DFT results

According to rev-vdW-DF2, a 4-layer stack of WSi2N4 in AbBcBbA BcCaCcB AbBcBbA BcCaCcB stacking (sites lettered from the bottom, anions in capitals) (remark: not checked against measurements) has a theoretical E_gap of 1.90 eV.
According to transition-state theory on r2SCAN+rVV10, the reaction HfCl4 → HfCl3* + Cl* at a full inhibitor layer of pentanenitrile (bound by BuCN → C5H8N* + ½ H2; 2.5 per nm²), less one molecule per cell, on Ru (0001), bare (cell footprint 1.57 nm², gas pressure set to 10 Pa) (remark: not checked against measurements; other bonds change too; with estimated vibrations) has an Arrhenius E_a of the reaction from the adsorbed state at 250 °C of 0.20 eV, a lg(A/s⁻¹) for the forward reaction of the adsorbed reactant, T = 250 °C of 13.1, a log10 of the rate constant from the adsorbed state in s⁻¹ at 250 °C of 11.2, a log10 of the reverse rate constant in s⁻¹ at 250 °C of 12.1 and a log10 of the one-way (forward) rate per site in s⁻¹ at 250 °C, with no reverse reaction of 4.1.
According to LAK on r2SCAN geometries, the O atom (of those within 4 Å) whose 1s level changes most at an O vacancy holding one H (charge +1) in amorphous InGaZnO4 of low density (4.75 g/cm³) (remark: such values missed their lab check; a learned potential made the glass; some sites include a lasting rearrangement of the glass) has an unsigned ¹⁷O QCC (C_Q), avg. of 23 sites of 3.67 MHz, a smallest absolute ¹⁷O quadrupole coupling constant C_Q among 23 sites of 1.55 MHz, a maximum magnitude of the ¹⁷O quadrupolar coupling constant C_Q over 23 sites of 5.55 MHz, a standard deviation (1σ) of the magnitude of the ¹⁷O quadrupolar coupling constant C_Q over 23 sites of 1.33 MHz, an absolute value of C_Q(¹⁷O), averaged over the 3 sites with 2 In + 1 Ga coordination of 5.06 MHz and a size of the quadrupole coupling C_Q of ¹⁷O (mean over the 3 sites where it's bonded to 2 In, 1 Ga and 1 Zn) of 2.74 MHz.
At the transition-state theory on rev-vdW-DF2//r2SCAN+rVV10 level, the reaction Ru(acac)2(CO)2 → Ru(acac)(CO)2* + acac* (Ru(acac)2(CO)2 = bis(acetylacetonato)dicarbonylruthenium) on Cu2O(100) model of the Cu native oxide, with 5.6 bridging OH sites per nm² (cell footprint 1.43 nm², gas pressure set to 10 Pa) (remark: this method missed its lab check on sticking probabilities; a lower path may exist; with estimated vibrations) shows a log10 of the rate constant from the adsorbed state in s⁻¹ at 250 °C of 0.3.
At the DD-PBE0 on HSE06 geometries level, Cu incorporated on the Ga sublattice (Cu(Ga)) in hexagonal gallium nitride (charge -1, spin 1/2, about Cs symmetry, nucleus: Ga with 4 N at 1.90 to 1.96 Å, 3.17 Å from the atom with the most spin, mean of 2 alike) shows a ⁶⁹Ga quadrupole coupling constant of -15.1 MHz and a Voronoi atomic spin population ρ of -0.001 electrons.
At the HSE06 (relaxed in HSE06) + transition-state theory with r2SCAN prefactors level, interstitial H in amorphous In-Ga-Zn-O with an In:Ga:Zn atomic ratio of 1:1:2 (162-atom supercell, sample 8) (remark: a learned potential made the glass; the activation energy is too high, to judge by measurements) shows a log₁₀(D / cm² s⁻¹) in charge state +1 at 100 °C of -16.2, a log₁₀(D / cm² s⁻¹) in charge state +1 at 200 °C of -13.2, a log₁₀(D / cm² s⁻¹) in charge state +1 at 300 °C of -11.3 and a log₁₀(D / cm² s⁻¹) in charge state +1 at 400 °C of -9.9.
According to r2SCAN+rVV10, tetragonal (P4mm) KNbO3(001) sandwiched between short-circuited Al(001) electrodes (17 cation planes thick, ending in NbO2, fcc Al strained to fit the film, abrupt single-domain model) (remark: not checked against measurements) has an ε_zz at the film center (relative to bulk at the same in-plane lattice) of -0.1 % and an average out-of-plane polar cation–anion displacement in the bulk of 0.14 Å.
At the PBEsol ΔSCF on r2SCAN+rVV10 geometries level, an O atom (bonded to Ru, and to Zr of the surface; one of 2 alike) of intact adsorbed RuO4 on hydroxylated monoclinic ZrO2(-111), with 4.5 bridging OH per nm² (coverage 0.75 per nm²) (remark: its lab check passed, but had no case like this; a bond of the surface opens; less sure, as electrons probably drifted into a level that the hole pulls down) shows a binding energy E_b of the oxygen 1s level with respect to the vacuum level of the surface without adsorbates (calibrated to one measured line) of 535.42 eV and an O 1s binding energy shift relative to the substrate peak of 0.59 eV.
At the rev-vdW-DF2 level, the band of the Si-H stretch of SiH bonded to three Si (2 modes per cell) at the reacting site before the step SiH2CH3* → SiH* + CH4(g) (at two bonded surface atoms (Si-SiH2CH3 and Si-H)) on otherwise H-covered Si(110) (1.3 nm² cell) (remark: not checked against measurements) shows an infrared intensity per cell for polarization perpendicular to the surface of 11 km/mol.
At the LDA level, rutile TiO2 ((001) film at +2% biaxial strain, space group I-4, the ideal rutile cell's axes a ≤ b, single domain at 0 K and fixed strain) (remark: the same calculation in r2SCAN+rVV10 missed its lab check; its symmetry isn't settled; undoped rutile TiO2 comes out much too soft) shows an effective out-of-plane k value over ±1 MV/cm of 397, an out-of-plane ΔP at 1 MV/cm of 35.08 μC/cm² and a stored energy density U (E = 1 MV/cm, out of plane) of 14.96 J/cm³.
According to r2SCAN, D023 zirconium trialuminide (space group I4/mmm) (ZrAl3 prototype, tI16) (remark: not checked against measurements) has a ballistic-limit conductance per cross-sectional area, current crossing the (001) plane of 0.292 ×10¹⁵ S/m², a ballistic-limit conductance per cross-sectional area, current crossing the (100) plane of 0.432 ×10¹⁵ S/m², a ballistic-limit conductance per cross-sectional area, current crossing the (110) plane of 0.430 ×10¹⁵ S/m², a ballistic-limit conductance per cross-sectional area, current crossing the (101) plane of 0.429 ×10¹⁵ S/m², a ballistic-limit conductance per cross-sectional area, current crossing the (111) plane of 0.426 ×10¹⁵ S/m² and a ballistic conductance per area, mean over all planes of 0.390 ×10¹⁵ S/m².
At the r2SCAN+rVV10 level, the band of the bend of NH bonded to three Al (12 modes per cell) on AlN(10-10) surface with each top-layer Al capped by one NH2 and each top-layer N by one H (cell covering 0.9 square nanometres) shows a min. harmonic freq. in the band of 938 cm-1 and a maximum harmonic wavenumber among the band's modes of 1036 cm-1.